DFT results

crystal & symmetry & system & functional & remark & substitution energy [eV] \\
\hline
In2Al5As7 & R3m & Hg substituting for In (site 1 of 2), 1 in 6 & DFT-LDA & doubtful: it includes the strain energy of another functional's geometry & 1.1 \\